r2SCAN+rVV10 run on Na/Rh(110) (single adatom) (remark: this method missed its lab check on barriers; the slab's magnetism may be an artefact) finished: minimum activation energy for surface diffusion by hopping = 0.087 eV, hopping diffusion barrier E_hop along the next-easiest direction after the easiest = 0.424 eV
PBEsol run on Zr/Hf(0001) (single adatom) (remark: the same calculation in r2SCAN+rVV10 missed its lab check on barriers) finished: minimum activation energy for surface diffusion by hopping = 0.042 eV
PBEsol run on isolated Mn adatom on graphene under 3% biaxial tensile strain (remark: the same calculation in r2SCAN+rVV10 missed its lab check on barriers; a closer site of lower spin may have been missed) finished: minimum activation energy for surface diffusion by hopping = 0.124 eV
PBEsol run on isolated Ta adatom on Au(111) under 1.5% biaxial tensile strain (remark: not checked against measurements; the adatom is metastable, as it's lower once it enters or rearranges the surface) finished: minimum activation energy for surface diffusion by hopping = 0.165 eV, exchange-mechanism migration barrier of the adatom at the surface = 0.227 eV
rev-vdW-DF2 run on a single In adatom on bare cubic TaN(100), distorted (remark: the same calculation in r2SCAN+rVV10 missed its lab check on barriers; a soft, vacancy-free slab, unlike the real crystal) finished: minimum activation energy for surface diffusion by hopping = 0.276 eV, hopping diffusion barrier E_hop along the next-easiest direction after the easiest = 0.357 eV
PBEsol run on Mg/Mo(211) (single adatom) (remark: the same calculation in r2SCAN+rVV10 missed its lab check on barriers) finished: minimum activation energy for surface diffusion by hopping = 0.219 eV, hopping diffusion barrier E_hop along the next-easiest direction after the easiest = 1.154 eV
HSE06//r2SCAN+rVV10 run on single Nb adatom on uncoated GaN(10-10) (remark: the same calculation in r2SCAN+rVV10 missed its lab check on barriers; the adatom is metastable, as it's lower once it enters or rearranges the surface; assumes that the spin changes freely along the path) finished: minimum activation energy for surface diffusion by hopping = 1.092 eV, hopping diffusion barrier E_hop along the next-easiest direction after the easiest = 3.044 eV
r2SCAN+rVV10 run on single C adatom on uncoated InAs(110) (remark: this method missed its lab check on barriers; a lower site may have been missed; the adatom is metastable, as it's lower once it enters or rearranges the surface; it may sink or react before it hops; assumes that the spin changes freely along the path) finished: minimum activation energy for surface diffusion by hopping = 0.962 eV, hopping diffusion barrier E_hop along the next-easiest direction after the easiest = 1.612 eV
rev-vdW-DF2 run on a single In adatom on Si(111), with one F on each top Si atom (remark: the same calculation in r2SCAN+rVV10 missed its lab check on barriers; an idealized termination) finished: minimum activation energy for surface diffusion by hopping = 0.096 eV
r2SCAN+rVV10 run on N monomer on monolayer MoSe2 (remark: this method missed its lab check on barriers; the adatom is metastable, as it's lower once it enters or rearranges the surface; it may sink or react before it hops) finished: minimum activation energy for surface diffusion by hopping = 1.587 eV
r2SCAN+rVV10 run on single Pb adatom on monolayer h-BN (remark: this method missed its lab check on barriers) finished: minimum activation energy for surface diffusion by hopping = 0.159 eV
rev-vdW-DF2 run on single rhenium adatom on the bare NiSi(010) surface indexed in the Pnma setting with b as the smallest lattice parameter (remark: the same calculation in r2SCAN+rVV10 missed its lab check on barriers; probably depends on the cell's size; the thin slab distorts; the surface is metastable, as it has a lower form) finished: minimum activation energy for surface diffusion by hopping = 2.523 eV
r2SCAN+rVV10 run on a single Mo adatom on Pt(111) with a quarter monolayer of Cl (remark: not checked against measurements; it has partly or wholly broken a bond of the surface; the program warned about an electronic state; the slab's magnetism may be an artefact; the clean slab's structure differs between functionals; the added element's arrangement is assumed) finished: minimum activation energy for surface diffusion by hopping = 0.431 eV
r2SCAN+rVV10 run on single Zn adatom on uncoated MgO(100) (remark: this method missed its lab check on barriers) finished: minimum activation energy for surface diffusion by hopping = 0.061 eV
r2SCAN+rVV10 run on isolated Ru adatom on one pseudomorphic Ru layer grown on W(110) (remark: not checked against measurements; a lower route may have been missed; it may sink or react before it hops; probably depends on the cell's size; the slab's magnetism may be an artefact; the clean slab's structure differs between functionals; the added element's arrangement is assumed) finished: minimum activation energy for surface diffusion by hopping = 0.568 eV
HSE06//r2SCAN+rVV10 run on Au adatom on single-layer 1T-HfS2 (remark: the same calculation in r2SCAN+rVV10 missed its lab check on barriers; the program warned about an electronic state; may depend on the cell and k-mesh) finished: minimum activation energy for surface diffusion by hopping = 0.035 eV
PBEsol run on a single C adatom on Nb(110) (remark: the same calculation in r2SCAN+rVV10 missed its lab check on barriers; the adatom is metastable, as it's lower once it enters or rearranges the surface; it may sink or react before it hops) finished: minimum activation energy for surface diffusion by hopping = 1.815 eV
PBEsol run on Rh monomer on monolayer MoTe2 (remark: the same calculation in r2SCAN+rVV10 missed its lab check on barriers) finished: minimum activation energy for surface diffusion by hopping = 1.004 eV
r2SCAN+rVV10 run on Fe/Zr(0001) (single adatom) (remark: this method missed its lab check on barriers; the adatom is metastable, as it's lower once it enters or rearranges the surface; functionals disagree on its spin; the slab's magnetism may be an artefact) finished: minimum activation energy for surface diffusion by hopping = 0.128 eV
PBEsol run on Hf/Ir(100) (single adatom) (remark: the same calculation in r2SCAN+rVV10 missed its lab check on barriers) finished: minimum activation energy for surface diffusion by hopping = 1.273 eV, exchange-mechanism migration barrier of the adatom at the surface = 1.811 eV
RPBE run on Al/Ag(100) (single adatom) (remark: the same calculation in r2SCAN+rVV10 missed its lab check on barriers) finished: minimum activation energy for surface diffusion by hopping = 0.530 eV, exchange-mechanism migration barrier of the adatom at the surface = 0.212 eV
rev-vdW-DF2 run on single Ni adatom on bare W-terminated WC(0001) (remark: the same calculation in r2SCAN+rVV10 missed its lab check on barriers) finished: minimum activation energy for surface diffusion by hopping = 0.450 eV
r2SCAN+rVV10 run on a single Ag adatom on bare CoSi2(111), ending in a Si-Co-Si trilayer (remark: this method missed its lab check on barriers) finished: minimum activation energy for surface diffusion by hopping = 0.476 eV
RPBE run on isolated Fe adatom on NH-terminated TiN(111) (1 ML NH on the sites of the next N layer) (remark: the same calculation in r2SCAN+rVV10 missed its lab check on barriers; an idealized termination) finished: minimum activation energy for surface diffusion by hopping = 1.065 eV
RPBE run on In/Pd(100) (single adatom) (remark: the same calculation in r2SCAN+rVV10 missed its lab check on barriers; the slab's magnetism may be an artefact) finished: minimum activation energy for surface diffusion by hopping = 0.490 eV, exchange-mechanism migration barrier of the adatom at the surface = 0.758 eV
rev-vdW-DF2 run on a single Na adatom on monolayer 1T-PtS2 (remark: the same calculation in r2SCAN+rVV10 missed its lab check on barriers) finished: minimum activation energy for surface diffusion by hopping = 0.080 eV
PBEsol run on a single Hf adatom on Re(0001) (remark: the same calculation in r2SCAN+rVV10 missed its lab check on barriers) finished: minimum activation energy for surface diffusion by hopping = 0.262 eV
PBEsol run on single Ge adatom on uncoated InP(110) (remark: the same calculation in r2SCAN+rVV10 missed its lab check on barriers) finished: minimum activation energy for surface diffusion by hopping = 0.497 eV, hopping diffusion barrier E_hop along the next-easiest direction after the easiest = 0.702 eV
r2SCAN+rVV10 run on O/Ru(10-10) (single adatom) (remark: this method missed its lab check on barriers; the slab's magnetism may be an artefact) finished: minimum activation energy for surface diffusion by hopping = 0.493 eV
PBEsol run on Ni monomer on monolayer WS2 (remark: the same calculation in r2SCAN+rVV10 missed its lab check on barriers) finished: minimum activation energy for surface diffusion by hopping = 0.973 eV
r2SCAN+rVV10 run on a single Sb adatom on Os(0001) (remark: this method missed its lab check on barriers) finished: minimum activation energy for surface diffusion by hopping = 0.232 eV
r2SCAN+rVV10 run on single Al adatom on the Al_0.75W_0.25 surface alloy on Al(111) (alloyed in the top layer only) (remark: not checked against measurements; the added element's arrangement is assumed) finished: minimum activation energy for surface diffusion by hopping = 0.678 eV, exchange-mechanism migration barrier of the adatom at the surface = 0.139 eV